| Formula | Functional | Remark | ΔE_ads from the free atom (negative = exothermic) [eV] |
|---|---|---|---|
| lone Cu adatom on Cu(111) precovered with 0.25 ML of O | PBEsol | the same calculation in r2SCAN+rVV10 missed its lab check on metal adatoms; the added element's arrangement is assumed | -3.517 |
| Pt/Ag(111) (single adatom) | PBEsol | the same calculation in r2SCAN+rVV10 missed its lab check on metal adatoms | -4.244 |
| single Cu atom adsorbed on Rh(111) at a biaxial strain of −1.5% | RPBE | the same calculation in r2SCAN+rVV10 missed its lab check on metal adatoms | -2.573 |
| a single Ti adatom on Ta(110) | RPBE | the same calculation in r2SCAN+rVV10 missed its lab check on metal adatoms; functionals disagree on its spin | -4.456 |
| lone chlorine adatom on monolayer MoS2 | rev-vdW-DF2 | not checked against measurements | -0.978 |
| Co adatom on bare TiC(100) | rev-vdW-DF2 | the same calculation in r2SCAN+rVV10 missed its lab check on metal adatoms | -3.388 |
| a single Al adatom on W(110) | r2SCAN+rVV10 | this method missed its lab check on metal adatoms | -4.367 |
| single Co adatom on the Ru(0001) surface alloy with 25 at.% In in the outermost layer | RPBE | the same calculation in r2SCAN+rVV10 missed its lab check on metal adatoms; the added element's arrangement is assumed | -3.444 |
| a single Cu adatom on Mo(110) with Cr in a quarter of its top layer | PBEsol | the same calculation in r2SCAN+rVV10 missed its lab check on metal adatoms; the added element's arrangement is assumed | -3.869 |
| single Mo atom adsorbed on the bare (001) surface of W2N in the tetragonal β-Mo2N structure | rev-vdW-DF2 | the same calculation in r2SCAN+rVV10 missed its lab check on metal adatoms; the adatom is metastable, as it's lower once it enters or rearranges the surface; the surface is metastable, as it has a lower form | -4.952 |
| W adatom on bare ZrN(100) | r2SCAN+rVV10 | this method missed its lab check on metal adatoms; the program warned about an electronic state | -3.988 |
| single Ru adatom on the Co(0001) surface alloy with 25 at.% Mo in the outermost layer | RPBE | the same calculation in r2SCAN+rVV10 missed its lab check on metal adatoms; functionals disagree on its spin; the added element's arrangement is assumed | -4.648 |
| Ir self-adatom on Ir(111) with 25 at.% Cu in the outermost layer | PBEsol | the same calculation in r2SCAN+rVV10 missed its lab check on metal adatoms; the added element's arrangement is assumed | -6.708 |
| Cl/Pt(111) (single adatom) | PBEsol | not checked against measurements | -3.073 |
| isolated W adatom on clean β-Mo2N(001) | r2SCAN+rVV10 | this method missed its lab check on metal adatoms; the adatom is metastable, as it's lower once it enters or rearranges the surface; the slab's magnetism may be an artefact | -5.322 |
| isolated ruthenium adatom on TiN(111) with NH groups filling all nitrogen sites of the next growth layer | r2SCAN+rVV10 | this method missed its lab check on metal adatoms; the adatom is metastable, as it's lower once it enters or rearranges the surface; it has partly or wholly broken a bond of the surface; an idealized termination | -3.678 |
| Al self-adatom on Al(111) with 25 at.% Co in the outermost layer | RPBE | the same calculation in r2SCAN+rVV10 missed its lab check on metal adatoms; the adatom is partly embedded, or the surface buckles under it; the clean slab's structure differs between functionals; the added element's arrangement is assumed | -3.832 |